PBE0-D3(BJ) on r2SCAN+rVV10 geometries predicts that the reaction Si-O + HCl → Si-Cl + H-O of one molecule with one Si-O bond in borosilicate glass with four B to 15 Si (modelled as Si30B8O72) (at one 1.63 Å bond picked for a low product, with the attacked Si bonded to 4 O, and the leaving O to 1 B and 1 Si at an angle of 137° to the bond) (remark: the same calculation in r2SCAN+rVV10 missed its lab check on reaction energies; the glass is a bond-switching model) has a reaction energy (from the free gas and the empty glass, negative if favourable) of -0.36 eV. r2SCAN+rVV10 with HSE06 band edges predicts that As-site W (WAs) in monoclinic arsenic triselenide (on the 4e site with 3 Se neighbours at a mean 2.43 Å) (remark: a lower state may be missing; such peaks were too low in GaN) has an emission peak if radiative (electron capture at charge +2) of 0.97 eV. r2SCAN+rVV10 predicts that the reaction La-O + HF → La-F + H-O of one molecule with one La-O bond in amorphous La2Hf2O7 network (at one 2.58 Å bond picked as typical, with the attacked La bonded to 9 O, and the leaving O to 2 Hf and 2 La at angles of 92°, 98° and 140° to the bond, before the molecule comes) (remark: a learned potential made the glass) has a Bader charge of the attacked La of 2.21 e and a Bader charge of the leaving O of -1.34 e. PBEsol ΔSCF on r2SCAN+rVV10 geometries predicts that a surface Ir atom (bonded to 9 Ir, and to S of the adsorbate; 1.1 Å below the adsorbate-free surface's top heavy atom) beside reacted SOCl2 (split into ClOS (on Ir and O) and Cl (on Ir)) on Ir(111), with a quarter layer of O in fcc hollows (2×2) (coverage 0.98 per nm²) (remark: other products may be lower) has a core-level Ir 4f7/2 binding energy (from the Fermi level, calibrated to one measured line) of 60.64 eV and a core-level Ir 4f7/2 binding-energy shift (relative to the substrate's own line) of -0.16 eV. r2SCAN+rVV10 gives ZrO2:Al (monoclinic P21/c, 12.5 cat.% Al, compensating V_O at 3.12% of O sites, dopants sequentially filling adjacent cation planes ⊥ polar-phase c axis) (stress-free, Zr28Al4O62 cell) (remark: the monoclinic phase is strongly distorted) a mean Born effective charge of Al of 3.29 e, a mean Born effective charge of Zr of 5.18 e and a mean Born effective charge of O of -2.55 e. ωB97M-V/SMD//B3LYP-D4 gives the aqueous cleavage of the Si-O bond of Si(OSiH3)(CH3)2-OSiH3 (a cluster model of a low-k organosilicate) by HF with HCl (3 further explicit waters, etchant at 1 mol/L, its parts already together, associative path) (remark: this method missed its lab check) a gas-phase electronic part of the Gibbs energy barrier at 25 °C of -0.1 kJ/mol, a continuum solvation part of the Gibbs energy barrier at 25 °C of 14.6 kJ/mol, a zero-point part of the Gibbs energy barrier at 25 °C of 5.7 kJ/mol, a thermal enthalpy part of the Gibbs energy barrier at 25 °C of 0.4 kJ/mol and an entropic (-TΔS) part of the Gibbs energy barrier at 25 °C of 55.9 kJ/mol. DFT (PBEsol) predicts that the band of the symmetric Si-C stretch of CH3 bonded to Si (one mode per cell) at the reacting site after the step SiMe3(NMe2) → SiMe3* + NMe2* on bare (-111) surface of monoclinic ZrO2 (1.3 nm² cell) (remark: not checked against measurements; the product may have lower forms; rough, from few k-points) has an infrared intensity (per cell, summed over both in-plane directions) of 0.5 km/mol. a mean-field microkinetic model on rev-vdW-DF2 (worse than guessing on published processes) gives thermal ALD of ZrSi2 on Si-terminated ZrSi2(021) (axes c < a < b) from ZrCl4, then SiH4 (doses: 10 Pa for 2 s then 100 Pa for 10 s, with 5 s purges) (remark: this model missed its lab check; some by-products' volatility is assumed; whether it grows is reversed if a metal atom can join or leave the film with one halogen; no growth of ZrSi2; that may be false, as this functional puts deposition too far uphill) a net Si growth per cycle (400 °C) of 0.26 atoms/nm² and a net Zr growth per cycle (400 °C) of 0.13 atoms/nm². r2SCAN with HSE06 band edges gives Al-site Er (ErAl) in monoclinic Al7BN8 in Cm (an ordered alloy, on the 4b site with 4 N neighbours at a mean 1.90 Å, with the pure elements as reservoirs) (remark: not converged with the cell's size; the guest's 4f shell is frozen; not checked against measurements) a formation energy with Fermi level in mid gap of 1.08 eV and a most stable charge with Fermi level in mid gap of 0.00 e. transition-state theory on r2SCAN+rVV10 gives an isolated Cr adatom on Au(100) (remark: this method missed its lab check on barriers) a rate per path of hopping in the easiest direction (25 °C) of 9.2 s⁻¹, a rate per path of hopping in the easiest direction (100 °C) of 2000 s⁻¹, a rate per path of hopping in the easiest direction (250 °C) of 940000 s⁻¹ and a rate per path of hopping in the easiest direction (400 °C) of 2.8e+07 s⁻¹. RPBE predicts that Sb_4/CoSi2(111) (bare, Si-Co-Si-terminated) (lowest form found, unreacted with the surface) (remark: the same calculation in r2SCAN+rVV10 missed its lab check) has a binding energy per atom against isolated adatoms (positive if bound) of -0.25 eV, an energy to detach one atom as an isolated adatom of -0.55 eV, a binding energy per atom against free atoms (positive if bound) of 3.03 eV and an energy to split into adsorbed clusters of 2 and 2 atoms of 0.12 eV. PBEsol (partly with r2SCAN force constants) + T-matrix gives C-site Re (ReC) in 4H-silicon carbide (4H polytype, quasi-cubic (k) C site, charge +1, 2 unpaired electrons, Re relaxed off the site) (remark: not checked against measurements; the defect's scattering is probably a little low; a charged defect's resonance can depend on the cell's size; leaves out scattering by the defect's spin or reorientation; from a small supercell, whose images affect the defect strongly) a lowest resonant phonon-scattering frequency (sharp or broad, from the scattering phase shifts) of 3.3 THz. DD-RSH-CAM gives Be-site Ir (IrBe) in wurtzite beryllium oxide in P6_3mc (remark: spin-orbit coupling matters here, and is left out; less sure for a partly filled d or f shell; the host's gap may be too wide) a transition level above valence band (0/-1) of 7.14 eV, a transition level below conduction band (0/-1) of 4.52 eV, a transition level above valence band (-1/-2) of 8.08 eV, a transition level below conduction band (-1/-2) of 3.59 eV, a transition level above valence band (-2/-3) of 9.12 eV and a transition level below conduction band (-2/-3) of 2.54 eV. r2SCAN molecular dynamics predicts that the recoil ejection of HfCl from the surface of rearranged form of bare monoclinic HfO2(001), then modified (O replaced by 2 Cl: 2.8 per nm²) (kick along the outward normal to the group HfCl as a whole, which has 3 Hf-O and 1 Hf-Cl bonds to the surface and whose Hf lies 2.27 Å below the highest atom, 1.06 nm² cell at 0 K, one trajectory after a recoil of 12.06 eV, the departing fragment being the kicked atoms with any ligands that hung on them, less any that have broken away) (remark: may be off, as the trajectory didn't conserve energy well) has a greatest force pulling the departing fragment back of 7.19 eV/Å and a rise of the departing fragment at the greatest force of 1.02 Å. LAK on r2SCAN geometries gives an O atom (bonded to 4 In; 3.75 Å from the defect) at an O vacancy (charge 0; the missing O was bonded to 2 In and 2 Zn; nearest metals Zn at 1.7 Å, In at 1.8 Å, In at 2.1 Å, Zn at 2.3 Å and Zn at 3.0 Å) in amorphous In-Zn oxide (In:Zn = 1:1) (remark: such values missed their lab check; a learned potential made the glass) a quadrupole coupling C_Q of ¹⁷O of 1.90 MHz. binary-encounter-Bethe (BEB) theory on Hartree-Fock orbitals with an ωB97M-V threshold predicts that gaseous AsO2Cl (name: chlorodioxoarsenic) (remark: this method missed its lab check) has a peak total electron-impact ionization cross section of 7.95 Å². ωB97M-V/C-PCM//B3LYP-D4 predicts that aqueous Si–N bond cleavage in SiF3-NHSiH3 (Si3N4 cluster model) by H2O with the assistance of H2SO4 (3 further explicit waters, etchant at 1 mol/L, its parts already together, associative path) (remark: this method missed its lab check; no saddle was found, so a constrained structure stands in for it) has a Gibbs energy of the fifth transition state relative to the separated reactants (Si-N breaks, 25 °C) of 13.1 kJ/mol. r2SCAN+rVV10 gives the band of the Si-O stretch of OH bonded to Si and Zn (one mode per cell) at the reacting site after the step Zn-O-H* + Hf(NMe2)4 → Zn-O-Hf(NMe2)3* + HNMe2 (earlier: ZnMe2 binds at O-H and loses Me as CH4, then H2O replaces the grafted group's Me with OH, releasing CH4) on α-cristobalite SiO2(101) with 4.9 single silanols per nm² (1.6 nm² cell) (remark: the product may have lower forms) a mean length of the stretching bonds of 1.665 Å and a Cartesian force constant between the bond's two atoms (along the bond) of 20.7 eV/Å². HSE06 + transition-state theory with a kT/h prefactor gives a regular (non-defect) O atom near the interface of an amorphous SiO2 overlayer on β-Ga2O3(-201) (0.4 Å into the amorphous SiO2 from interface 1, total charge +1, reaction: O-H → H on another O, sought towards the channel's middle) (remark: one path at one site in one model; the reactants have a lower arrangement; not checked against measurements) a log10 of the zero-point-corrected forward rate per second (at 125 °C) of -0.3 and a log10 of the zero-point-corrected forward rate per second (at 400 °C) of 5.4. HSE06 hybrid DFT predicts that an In dangling bond (backed by two As and one O) with added OH near the interface of Al2O3 on In-terminated InAs(001) (0.5 Å into the InAs from interface 2, the lower cation-terminated (001) face of InAs against Al2O3) (remark: one site in one model; a nearby site is lower; a lower state of another sort isn't counted; the site was built around H, so may be tight; a lower structure may be missing; the passivant also bonds to other atoms; not checked against measurements) has a binding energy (positive if bound) relative to a free OH radical (Fermi level at the VBM of InAs) of 2.91 eV, a binding energy (positive if bound) relative to a free OH radical (Fermi level at mid-gap of InAs) of 3.03 eV and a binding energy (positive if bound) relative to a free OH radical (Fermi level at the CBM of InAs) of 3.16 eV. r2SCAN on HSE06 geometries predicts that a pair made of a vacant N site and B-site Be (VN–BeB) in h-boron nitride (at the measured lattice, charge -1, spin 1/2, about C2v symmetry, nucleus: N with 3 B at 1.44 to 1.45 Å, 3.35 Å from the atom with the most spin, mean of 4 alike) has a quadrupole coupling eQVzz/h of ¹⁴N of -0.07 MHz and a net spin on the atom (in its Voronoi cell) of 0.011 electrons. PBEsol on HSE06 geometries gives a pair made of a vacant N site and Al-site Y (VN–YAl) in aluminum nitride (charge +2, spin 1/2, about Cs symmetry, nucleus: Al with 3 N at 1.82 to 1.85 Å, with the most spin, mean of 2 alike) a quadrupole coupling eQVzz/h of ²⁷Al of 21.6 MHz and a net spin on the atom (in its Voronoi cell) of 0.219 electrons. harmonic transition-state theory on RPBE//rev-vdW-DF2 gives the step CHCC* → CH* + C2* on the (001) surface of η2-CuAl (b < c < a) with Al/Cu termination (remark: the surface itself rearranges; a much lower path may exist) a log10 of the forward rate constant in s⁻¹ (200 °C) of -8.6, a log10 of the forward rate constant in s⁻¹ (300 °C) of -4.8, a log10 of the forward rate constant in s⁻¹ (400 °C) of -2.1 and a log10 of the backward rate constant in s⁻¹ (300 °C, per site at unit coverages) of -0.5. r2SCAN meta-GGA predicts that Rh on Al's site in YAl3N4 in Cm (an ordered alloy, on the 2a site with 4 N neighbours at a mean 1.95 Å) has a Bader charge of the Rh atom (defect charge +2) of 0.46 e and a Bader charge of the Rh atom (defect charge +1) of 0.93 e.